Calculations on lithium holmium tetraphosphate in C2/c with DFT-r2SCAN (remark: 4f levels left out) yield an energy above hull of 0.0 meV/atom and a density of 3.70 g/cm³.
Calculations on the zinc aluminum molybdenum oxide ZnAlMoO₄ in Cmcm with r2SCAN+U yield an energy above hull of 88 meV/atom and a density of 5.31 g/cm³.